Crystal, Symmetry, System, Functional, Remark, Result
SrRuP, P4/nmm, -0.8% biaxial strain in the (001) plane, PBEsol+DMFT, -, largest long-lived d-shell local moment in the paramagnetic state 0.051 μ_B; maximum instantaneous local moment of a d shell 1.418 μ_B; quasiparticle mass renormalization 1.058
CrAlF6, R-3, -, PBEsol+DMFT, -, largest long-lived d-shell local moment in the paramagnetic state 2.944 μ_B; maximum instantaneous local moment of a d shell 3.024 μ_B
Fe2AlSi, P4/mmm, ε_biax = -2.4% in the (100) plane, PBEsol+DMFT, -, largest long-lived d-shell local moment in the paramagnetic state 0.209 μ_B; maximum instantaneous local moment of a d shell 1.580 μ_B; quasiparticle mass renormalization 1.378
δ-Al3Ni2, P-3m1, -1% uniaxial strain along [11-20], PBEsol+DMFT, -, largest long-lived d-shell local moment in the paramagnetic state 0.030 μ_B; maximum instantaneous local moment of a d shell 0.936 μ_B; quasiparticle mass renormalization 1.099
ZrIr2Fe, P4/mmm, -, PBEsol+DMFT, -, largest long-lived d-shell local moment in the paramagnetic state 1.707 μ_B; maximum instantaneous local moment of a d shell 2.292 μ_B; quasiparticle mass renormalization 2.847
PbNbO3, Pm-3m, fixed BaNbO3 cell, PBEsol+DMFT, -, largest long-lived d-shell local moment in the paramagnetic state 0.207 μ_B; maximum instantaneous local moment of a d shell 1.491 μ_B; quasiparticle mass renormalization 1.199
CsCl-type RhIn, Pm-3m, -1.6% biaxial strain in the (110) plane, PBEsol+DMFT, -, largest long-lived d-shell local moment in the paramagnetic state 0.085 μ_B; maximum instantaneous local moment of a d shell 1.138 μ_B; quasiparticle mass renormalization 1.137
Ba2VS2Se2, I4/mmm, on the lattice of Ba2TaS2Se2, PBEsol+DMFT, -, largest long-lived d-shell local moment in the paramagnetic state 0.986 μ_B; maximum instantaneous local moment of a d shell 1.968 μ_B; quasiparticle mass renormalization 1.747
TiZrSnC, P63mc, on the lattice of ScZrSnC, PBEsol+DMFT, -, largest long-lived d-shell local moment in the paramagnetic state 0.118 μ_B; maximum instantaneous local moment of a d shell 1.569 μ_B; quasiparticle mass renormalization 1.080
Ir5Ni, P4/mmm, ε_biax = +2% in the (110) plane, PBEsol+DMFT, -, largest long-lived d-shell local moment in the paramagnetic state 0.152 μ_B; maximum instantaneous local moment of a d shell 1.071 μ_B; quasiparticle mass renormalization 1.128
VSe2, Pnma, -, PBEsol+DMFT, -, largest long-lived d-shell local moment in the paramagnetic state 0.979 μ_B; maximum instantaneous local moment of a d shell 2.056 μ_B; quasiparticle mass renormalization 2.289
NbNi4Al5, P4/mmm, -, PBEsol+DMFT, -, largest long-lived d-shell local moment in the paramagnetic state 0.072 μ_B; maximum instantaneous local moment of a d shell 1.717 μ_B; quasiparticle mass renormalization 1.151
Sc3VO4Cl4, Fmm2, -, PBEsol+DMFT, -, largest long-lived d-shell local moment in the paramagnetic state 1.968 μ_B; maximum instantaneous local moment of a d shell 2.167 μ_B
YTiB4, Immm, fixed YZrB4 cell, PBEsol+DMFT, -, largest long-lived d-shell local moment in the paramagnetic state 0.106 μ_B; maximum instantaneous local moment of a d shell 1.546 μ_B; quasiparticle mass renormalization 1.093
Mn2CoSn3, Cmmm, -, PBEsol+DMFT, -, largest long-lived d-shell local moment in the paramagnetic state 2.895 μ_B; maximum instantaneous local moment of a d shell 3.199 μ_B
NbRuNiCu, Pmmm, -, PBEsol+DMFT, -, largest long-lived d-shell local moment in the paramagnetic state 0.097 μ_B; maximum instantaneous local moment of a d shell 1.721 μ_B; quasiparticle mass renormalization 1.158
Co4AlIn2Ge, Pmmm, -, PBEsol+DMFT, -, largest long-lived d-shell local moment in the paramagnetic state 0.393 μ_B; maximum instantaneous local moment of a d shell 1.398 μ_B; quasiparticle mass renormalization 1.735
NbVAu2, P4/mmm, +0.75% biaxial strain in the (110) plane, PBEsol+DMFT, -, largest long-lived d-shell local moment in the paramagnetic state 0.865 μ_B; maximum instantaneous local moment of a d shell 2.114 μ_B; quasiparticle mass renormalization 1.534
W2MnSe4Te2, P3m1, -, PBEsol+DMFT, not the ground state, largest long-lived d-shell local moment in the paramagnetic state 2.719 μ_B; maximum instantaneous local moment of a d shell 3.084 μ_B
HfNiBi, F-43m, ε_biax = +1.5% in the (110) plane, PBEsol+DMFT, -, largest long-lived d-shell local moment in the paramagnetic state 0.022 μ_B; maximum instantaneous local moment of a d shell 0.973 μ_B; quasiparticle mass renormalization 1.054
FePd, I41/amd, ε_biax = +1% in the (001) plane, PBEsol+DMFT, -, largest long-lived d-shell local moment in the paramagnetic state 2.772 μ_B; maximum instantaneous local moment of a d shell 2.911 μ_B
LaRh2PtB, P4/mmm, -, PBEsol+DMFT, -, largest long-lived d-shell local moment in the paramagnetic state 0.043 μ_B; maximum instantaneous local moment of a d shell 1.202 μ_B; quasiparticle mass renormalization 1.069
ScV3O6, R3, -, PBEsol+DMFT, -, largest long-lived d-shell local moment in the paramagnetic state 1.916 μ_B; maximum instantaneous local moment of a d shell 2.144 μ_B
CuPtF6, R-3, "+2% [0001] uniaxial strain, lateral dimensions fixed", PBEsol+DMFT, -, largest long-lived d-shell local moment in the paramagnetic state 0.951 μ_B; maximum instantaneous local moment of a d shell 0.986 μ_B
Zr3Pd, Pm-3n, -, PBEsol+DMFT, -, largest long-lived d-shell local moment in the paramagnetic state 0.020 μ_B; maximum instantaneous local moment of a d shell 0.833 μ_B; quasiparticle mass renormalization 1.003
antiperovskite Mn4N, Pm-3m, +1% [001] uniaxial strain, PBEsol+DMFT, -, largest long-lived d-shell local moment in the paramagnetic state 3.863 μ_B; maximum instantaneous local moment of a d shell 3.954 μ_B
RuSi, P4/nmm, -, PBEsol+DMFT, -, largest long-lived d-shell local moment in the paramagnetic state 0.097 μ_B; maximum instantaneous local moment of a d shell 1.442 μ_B; quasiparticle mass renormalization 1.143
Zr2TaRh, Cmmm, -, PBEsol+DMFT, -, largest long-lived d-shell local moment in the paramagnetic state 0.055 μ_B; maximum instantaneous local moment of a d shell 1.218 μ_B; quasiparticle mass renormalization 1.019
W5MoSi2, P-4m2, -, PBEsol+DMFT, -, largest long-lived d-shell local moment in the paramagnetic state 0.000 μ_B; maximum instantaneous local moment of a d shell 1.717 μ_B; quasiparticle mass renormalization 1.016
Mn3N, P-6m2, -, PBEsol+DMFT, -, largest long-lived d-shell local moment in the paramagnetic state 0.297 μ_B; maximum instantaneous local moment of a d shell 2.111 μ_B; quasiparticle mass renormalization 1.456
Ta2ZrMoC4, Pmmm, -, PBEsol+DMFT, -, largest long-lived d-shell local moment in the paramagnetic state 0.177 μ_B; maximum instantaneous local moment of a d shell 1.744 μ_B; quasiparticle mass renormalization 1.062
Heusler MnIr2Al, Fm-3m, -, PBEsol+DMFT, -, largest long-lived d-shell local moment in the paramagnetic state 3.690 μ_B; maximum instantaneous local moment of a d shell 3.837 μ_B